DFT results

[rev-vdW-DF2] Ru(acac)2(CO)2* → Ru(acac)(CO)2* + acac* on Ru(0001) with 3.8 NH nm⁻² preadsorbed, 1.59 nm² cell, acac: acetylacetonate (remark: this method missed its lab check on clean surfaces' barriers; any barrier to entering the layer is left out; DFT didn't follow the whole path): transition-state energy relative to the gas-phase reactant = -1.63 eV
[optB88-vdW//rev-vdW-DF2] surface reaction NH3(ads) → NH2(ads) + H(ads) on Mo(110) precovered with 2.3 ethylcyclopentadienyl groups per nm², surface cell area 1.75 nm² (remark: the same calculation in rev-vdW-DF2 missed its lab check on clean surfaces' barriers; any barrier to entering the layer is left out): transition-state energy relative to the gas-phase reactant = 0.08 eV